Computed values

DFT (r2SCAN) predicts that ordered Cd0.5Zn0.5S (P3m1) has a K/μ of 2.86, a longitudinal speed of sound of 4.66 km s⁻¹, a shear sound velocity of 2.28 km s⁻¹, a mean sound velocity vm of 2.56 km s⁻¹, a Debye temperature of 270 K and a minimal lattice thermal conductivity (k_min) of 0.65 W/mK.
DFT (r2SCAN) gives Zr5Co4Pt (P4/mmm) (remark: metallic, and in good metals electrons carry most of the heat) a K/μ of 2.63, a longitudinal speed of sound of 4.91 km s⁻¹, a shear sound velocity of 2.47 km s⁻¹, a mean sound velocity vm of 2.77 km s⁻¹, a Debye temperature of 320 K and a minimal lattice thermal conductivity (k_min) of 0.83 W/mK.
DFT (r2SCAN) predicts that Ca2IrPtSn4 (Amm2) (remark: metallic, and in good metals electrons carry most of the heat) has a K/μ of 2.02, a longitudinal speed of sound of 3.83 km s⁻¹, a shear sound velocity of 2.09 km s⁻¹, a mean sound velocity vm of 2.33 km s⁻¹, a Debye temperature of 246 K and a minimal lattice thermal conductivity (k_min) of 0.56 W/mK.
DFT (r2SCAN) gives Sc4PdZn2In (R-3m) (remark: metallic, and in good metals electrons carry most of the heat) a K/μ of 2.10, a longitudinal speed of sound of 5.00 km s⁻¹, a shear sound velocity of 2.70 km s⁻¹, a mean sound velocity vm of 3.01 km s⁻¹, a Debye temperature of 334 K and a minimal lattice thermal conductivity (k_min) of 0.80 W/mK.